Simulation summary

Task: estimate the DFT-LDA result for the (10-10) surface of wurtzite InSb (P63mc) (4.0 Å film).
Answer: E_vac − E_VBM 5.05 eV
Experiment gives InSb (F-43m) an ionisation energy of 4.77 eV (photothreshold).

Task: estimate the DFT (PBE) result for the (001) facet of karrooite (magnesium dititanate) (15.2 Å thick).
Answer: E_vac − E_VBM 6.12 eV

Task: estimate the PBE+D3(BJ) result for a 2D sheet of Ge3Si3P4As2 (Cm) (layer number N = 1) (remark: doubtful).
Answer: E_vac − E_VBM 5.48 eV

Q: What does HSE06@PBE give for a 2D sheet of MoSeTe (P63mc) (2 monolayers) (remark: doubtful)?
A: The E_vac − E_VBM is 5.62 eV.

Task: estimate the rSCAN result for the antifluorite disodium telluride (110) surface (10.2 Å thick).
Answer: E_vac − E_VBM 4.93 eV

Q: What does PBEsol+D3 give for a sheet of BiSb3Se2Te4 (Pm) (1 layer)?
A: The E_vac − E_VBM is 5.09 eV.

Task: estimate the HSE06@PBE result for the zinc-blende aluminium antimonide (110) surface (8.7 Å thick).
Answer: E_vac − E_VBM 5.19 eV
As measured, the (110) surface of AlSb (F-43m) has an ionisation energy of 5.15 eV (single crystal, (110) face, photoelectric threshold).

Q: What does DFT (r2SCAN) give for the Al4P2AsSb (11-20) surface (R3m) (6.1 Å thick)?
A: The E_vac − E_VBM is 5.34 eV.

Q: What does DFT (PBE) give for the lanthanum lutetium oxide (11-20) surface (P3m1) (7.5 Å thick)?
A: The E_vac − E_VBM is 4.17 eV.

Q: What does DFT (PBEsol) give for the Si2GeSn (11-20) surface (R3m) (8.1-Å-thick slab passivated with hydrogen)?
A: The E_vac − E_VBM is 4.56 eV.

Q: What does HSE06@PBE give for the Al4GaP5 (100) surface (I-4) (17.3 Å thick)?
A: The E_vac − E_VBM is 5.98 eV.

Task: estimate the HSE06@PBE result for the CuPt-ordered AlGaAs2 (11-20) surface (6.1 Å thick).
Answer: E_vac − E_VBM 5.56 eV

Task: estimate the DFT-LDA result for a 2D sheet of Hf2SSe3 (Pm) (2 monolayers).
Answer: E_vac − E_VBM 5.82 eV

Q: What does DFT-LDA give for a sheet of 1T-HfSe2 (P-3m1) (4 layers)?
A: The E_vac − E_VBM is 5.53 eV.

Task: estimate the DFT (PBE) result for the Cd2PCl (11-20) surface (P3m1) (4.3 Å thick).
Answer: E_vac − E_VBM 5.69 eV

Task: estimate the DFT (PBEsol) result for the anatase-type tin(IV) oxide (110) surface (5.7 Å thick).
Answer: E_vac − E_VBM 7.24 eV
Experimentally, SnO2 (P42/mnm) has an ionisation energy of 7.9 eV.